First-principles data

crystal	space group	theory	formation energy from the elements [eV atom⁻¹]
Sr4ZnS5	I4/mmm	DFT (PBEsol)	-1.77
BaLaSi2Ge2	P-3m1	DFT (PBEsol)	-0.58